Calculated properties

ωB97M-V/SMD//B3LYP-D4 with no outer waters predicts that the aqueous equilibrium [Fe(H2O)6]³⁺ + Cl⁻ ⇌ [FeCl(H2O)5]²⁺ + H2O (remark: this method missed its lab check; the method's mean absolute error on like measurements is 8.1 log units) has a log10 of the stability constant at 25 °C of 14.5 and a Δ_rG⦵(25 °C) of -82.6 kJ/mol. PBE0-D3(BJ)/SMD//B3LYP-D4 with no outer waters predicts that the aqueous equilibrium [Cr(H2O)6]³⁺ + SO4²⁻ ⇌ [Cr(SO4)(H2O)5]⁺ + H2O (ligand, in any protonation state: sulfate) (remark: the same calculation in ωB97M-V/SMD missed its lab check; the method's mean absolute error on like measurements is 8.8 log units) has a log10 of the stability constant at 25 °C of 20.3. LC-ωPBE-D3(BJ)/SMD//B3LYP-D4 with no outer waters predicts that the ligand substitution [Fe(H2O)6]²⁺ + CH2N5⁻ ⇄ [Fe(CH2N5)(H2O)5]⁺ + H2O in aqueous medium (ligand, in any protonation state: 5-aminotetrazolate) (remark: the same calculation in ωB97M-V/SMD missed its lab check; the method's mean absolute error on like measurements is 8.8 log units) has a log10 of the stability constant at 25 °C of 5.2. PBE0-D3(BJ)/SMD//B3LYP-D4 with 12 explicit outer waters gives the ligand substitution [Pb(H2O)6]²⁺ + HO2⁻ ⇄ [Pb(HO2)(H2O)5]⁺ + H2O in aqueous medium (ligand, in any protonation state: peroxide) (remark: the same calculation in ωB97M-V/SMD missed its lab check; the method's mean absolute error on like measurements is 2.2 log units) a log10 of the stability constant at 25 °C of 3.2. r²SCAN-D4/SMD//B3LYP-D4 with 12 explicit outer waters predicts that the aqueous equilibrium [Al(H2O)6]³⁺ + C10H12N2O8⁴⁻ ⇌ [Al(C10H12N2O8)]⁻ + 6 H2O (ligand, in any protonation state: ethylenediaminetetraacetate) (remark: the same calculation in ωB97M-V/SMD missed its lab check; the method's mean absolute error on like measurements is 1.9 log units) has a log10 of the stability constant at 25 °C of 31.8. ωB97M-V/SMD//B3LYP-D4 with 12 explicit outer waters predicts that the reaction of [Cu(H2O)6]²⁺ with C4H2O4²⁻ in water to give [Cu(C4H2O4)(H2O)3] and 3 H2O (ligand, in any protonation state: maleate) (remark: this method missed its lab check; the method's mean absolute error on like measurements is 1.8 log units) has a log10 of the stability constant at 25 °C of 5.7 and a Δ_rG⦵(25 °C) of -32.8 kJ/mol. PBE0-D3(BJ)/SMD//B3LYP-D4 with no outer waters predicts that the aqueous 1:1 reaction of [Ru(H2O)6]³⁺ with the C4H4O4²⁻ anion yielding [Ru(C4H5O4)(OH)(H2O)4]⁺ plus H2O (ligand, in any protonation state: succinate) (remark: the same calculation in ωB97M-V/SMD missed its lab check; the method's mean absolute error on like measurements is 8.8 log units) has a log10 of the stability constant at 25 °C of 28.5. ωB97M-V/C-PCM//B3LYP-D4 with no outer waters gives the aqueous-phase reaction [Sr(H2O)9]²⁺ + NH2OH → [Sr(NH2OH)(H2O)7]²⁺ + 2 H2O (ligand, in any protonation state: hydroxylamine) (remark: the same calculation in ωB97M-V/SMD missed its lab check) a log10 of the stability constant at 25 °C of -1.8. PBE0-D3(BJ)/SMD//B3LYP-D4 with no outer waters gives the ligand substitution [Y(HO2)(H2O)6]²⁺ + HO2⁻ ⇄ [Y(HO2)2(H2O)5]⁺ + H2O in aqueous medium (ligand, in any protonation state: peroxide) (remark: the same calculation in ωB97M-V/SMD missed its lab check; the method's mean absolute error on like measurements is 8.8 log units) a log10 of the stability constant at 25 °C of 9.3. ωB97M-V/C-PCM//B3LYP-D4 with no outer waters gives Cl⁻ binding to [PtCl(H2O)3]⁺ in water (giving [PtCl2(H2O)2] + H2O) (remark: the same calculation in ωB97M-V/SMD missed its lab check) a log10 of the stability constant at 25 °C of 13.9. ωB97M-V/C-PCM//B3LYP-D4 with no outer waters predicts that the aqueous equilibrium [Ga(H2O)6]³⁺ + C10H12N2O8⁴⁻ ⇌ [Ga(C10H12N2O8)]⁻ + 6 H2O (ligand, in any protonation state: ethylenediaminetetraacetate) (remark: the same calculation in ωB97M-V/SMD missed its lab check) has a log10 of the stability constant at 25 °C of 96.2. ωB97M-V/SMD//B3LYP-D4 with 12 explicit outer waters gives the reaction of [Zn(H2O)6]²⁺ with C4H4O4²⁻ in water to give [Zn(C4H4O4)(H2O)5] and H2O (ligand, in any protonation state: succinate) (remark: this method missed its lab check; the method's mean absolute error on like measurements is 1.8 log units) a log10 of the stability constant at 25 °C of 5.9 and a Δ_rG⦵(25 °C) of -33.5 kJ/mol. LC-ωPBE-D3(BJ)/SMD//B3LYP-D4 with no outer waters gives the reaction [Cu(NH2OH)(H2O)3]⁺ + NH2OH ⇌ [Cu(NH2OH)2(H2O)]⁺ + 2 H2O in water (ligand, in any protonation state: hydroxylamine) (remark: the same calculation in ωB97M-V/SMD missed its lab check; the method's mean absolute error on like measurements is 8.8 log units) a log10 of the stability constant at 25 °C of 6.1. LC-ωPBE-D3(BJ)/SMD//B3LYP-D4 with no outer waters predicts that the formation of [YF6]³⁻ and H2O from [YF5(H2O)]²⁻ and F⁻ in aqueous solution (remark: the same calculation in ωB97M-V/SMD missed its lab check; the method's mean absolute error on like measurements is 8.8 log units) has a log10 of the stability constant at 25 °C of 7.2. LC-ωPBE-D3(BJ)/SMD//B3LYP-D4 with no outer waters predicts that the conversion of aqueous [Cd(NO3)(H2O)5]⁺ and NO3⁻ into dissolved [Cd(NO3)2(H2O)4] plus H2O (ligand, in any protonation state: nitrate) (remark: the same calculation in ωB97M-V/SMD missed its lab check; the method's mean absolute error on like measurements is 8.8 log units) has a log10 of the stability constant at 25 °C of 0.5. r²SCAN-D4/SMD//B3LYP-D4 with 12 explicit outer waters predicts that the aqueous equilibrium [Ce(H2O)9]⁴⁺ + Cl⁻ ⇌ [CeCl(H2O)7]³⁺ + 2 H2O (remark: the same calculation in ωB97M-V/SMD missed its lab check; the method's mean absolute error on like measurements is 1.9 log units) has a log10 of the stability constant at 25 °C of 0.9. r²SCAN-D4/SMD//B3LYP-D4 with 12 explicit outer waters predicts that [In(H2O)6]³⁺(aq) + C6H15NO3(aq) ⇌ [In(C6H15NO3)(H2O)3]³⁺(aq) + 3 H2O (ligand, in any protonation state: triethanolamine) (remark: the same calculation in ωB97M-V/SMD missed its lab check; the method's mean absolute error on like measurements is 1.9 log units) has a log10 of the stability constant at 25 °C of 6.3. ωB97M-V/SMD//B3LYP-D4 with 12 explicit outer waters plus a DLPNO-CCSD(T) correction found without them predicts that the aqueous equilibrium [SiF5(H2O)]⁻ + F⁻ ⇌ [SiF6]²⁻ + H2O (remark: the same calculation in ωB97M-V/SMD missed its lab check; the method's mean absolute error on like measurements is 2.3 log units) has a log10 of the stability constant at 25 °C of 1.6. r²SCAN-D4/SMD//B3LYP-D4 with 12 explicit outer waters gives the reaction [Fe(H2O)6]³⁺ + C3H5NO2S²⁻ ⇌ [Fe(C3H5NO2S)(H2O)3]⁺ + 3 H2O in aqueous solution (ligand, in any protonation state: L-cysteinate) (remark: the same calculation in ωB97M-V/SMD missed its lab check; the method's mean absolute error on like measurements is 1.9 log units; a ligand is largely a radical, so the oxidation state is only formal) a log10 of the stability constant at 25 °C of 18.8. PBE0-D3(BJ)/SMD//B3LYP-D4 with no outer waters predicts that the aqueous equilibrium [Al(H2O)6]³⁺ + SO4²⁻ ⇌ [Al(SO4)(H2O)5]⁺ + H2O (ligand, in any protonation state: sulfate) (remark: the same calculation in ωB97M-V/SMD missed its lab check; the method's mean absolute error on like measurements is 8.8 log units) has a log10 of the stability constant at 25 °C of 18.4. ωB97M-V/C-PCM//B3LYP-D4 with no outer waters gives the aqueous complexation reaction [Ru(H2O)6]³⁺ + C6H4NO2⁻ = [Ru(C6H4NO2)(H2O)4]²⁺ + 2 H2O (ligand, in any protonation state: picolinate) (remark: the same calculation in ωB97M-V/SMD missed its lab check) a log10 of the stability constant at 25 °C of 37.4. ωB97M-V/C-PCM//B3LYP-D4 with no outer waters gives [Ni(H2O)6]²⁺ + N2H4 ⇌ [Ni(N2H4)(H2O)5]²⁺ + H2O in water (ligand, in any protonation state: hydrazine) (remark: the same calculation in ωB97M-V/SMD missed its lab check) a log10 of the stability constant at 25 °C of 6.5. ωB97M-V/C-PCM//B3LYP-D4 with no outer waters gives the aqueous equilibrium [Fe(C3H4N2)(H2O)5]³⁺ + C3H4N2 ⇌ [Fe(C3H4N2)2(H2O)4]³⁺ + H2O (ligand, in any protonation state: imidazole) (remark: the same calculation in ωB97M-V/SMD missed its lab check) a log10 of the stability constant at 25 °C of 9.1. r²SCAN-D4/SMD//B3LYP-D4 with no outer waters predicts that the substitution of H2PO4⁻ for H2O in aqueous [La(H2O)9]³⁺ to form [La(H2PO4)(H2O)8]²⁺ (ligand, in any protonation state: phosphate) (remark: the same calculation in ωB97M-V/SMD missed its lab check; the method's mean absolute error on like measurements is 8.8 log units) has a log10 of the stability constant at 25 °C of 4.5. PBE0-D3(BJ)/SMD//B3LYP-D4 with no outer waters predicts that the aqueous equilibrium [Pd(H2O)4]²⁺ + NO3⁻ ⇌ [Pd(NO3)(H2O)3]⁺ + H2O (ligand, in any protonation state: nitrate) (remark: the same calculation in ωB97M-V/SMD missed its lab check; the method's mean absolute error on like measurements is 8.8 log units) has a log10 of the stability constant at 25 °C of 5.4. LC-ωPBE-D3(BJ)/SMD//B3LYP-D4 with no outer waters gives the formation of [BiF(H2O)7]²⁺ from [Bi(H2O)8]³⁺ and F⁻ in aqueous solution with release of H2O (remark: the same calculation in ωB97M-V/SMD missed its lab check; the method's mean absolute error on like measurements is 8.8 log units) a log10 of the stability constant at 25 °C of 20.4. ωB97M-V/SMD//B3LYP-D4 with 12 explicit outer waters gives the binding of F⁻ to [Sr(H2O)9]²⁺ in water to give [SrF(H2O)7]⁺ and 2 H2O (remark: this method missed its lab check; the method's mean absolute error on like measurements is 1.8 log units) a log10 of the stability constant at 25 °C of 3.0 and a Δ_rG⦵(25 °C) of -17.4 kJ/mol. PBE0-D3(BJ)/SMD//B3LYP-D4 with no outer waters gives the substitution of HO2⁻ for H2O in aqueous [In(H2O)6]³⁺ to form [In(HO2)(H2O)5]²⁺ (ligand, in any protonation state: peroxide) (remark: the same calculation in ωB97M-V/SMD missed its lab check; the method's mean absolute error on like measurements is 8.8 log units) a log10 of the stability constant at 25 °C of 18.1. LC-ωPBE-D3(BJ)/SMD//B3LYP-D4 with no outer waters predicts that the aqueous equilibrium [Fe(H2O)6]³⁺ + C2H2N3⁻ ⇌ [Fe(C2H3N3)(OH)(H2O)4]²⁺ + H2O (ligand, in any protonation state: 1,2,4-triazole) (remark: the same calculation in ωB97M-V/SMD missed its lab check; the method's mean absolute error on like measurements is 8.8 log units) has a log10 of the stability constant at 25 °C of 25.9. r²SCAN-D4/SMD//B3LYP-D4 with 12 explicit outer waters gives the substitution of CH3S⁻ for H2O in aqueous [Ga(H2O)6]³⁺ to form [Ga(CH3S)(H2O)5]²⁺ (ligand, in any protonation state: methanethiolate) (remark: the same calculation in ωB97M-V/SMD missed its lab check; the method's mean absolute error on like measurements is 1.9 log units; a structure keeps a stray imaginary mode) a log10 of the stability constant at 25 °C of 6.2. PBE0-D3(BJ)/SMD//B3LYP-D4 with no outer waters predicts that the formation of [InI(H2O)5]²⁺ from [In(H2O)6]³⁺ and I⁻ in aqueous solution with release of H2O (remark: the same calculation in ωB97M-V/SMD missed its lab check; the method's mean absolute error on like measurements is 8.8 log units) has a log10 of the stability constant at 25 °C of 9.7. ωB97M-V/SMD//B3LYP-D4 with 12 explicit outer waters gives the aqueous equilibrium [Ga(NH2OH)(H2O)5]³⁺ + NH2OH ⇌ [Ga(NH2OH)2(H2O)4]³⁺ + H2O (ligand, in any protonation state: hydroxylamine) (remark: this method missed its lab check; the method's mean absolute error on like measurements is 1.8 log units) a log10 of the stability constant at 25 °C of 5.1 and a Δ_rG⦵(25 °C) of -29.3 kJ/mol.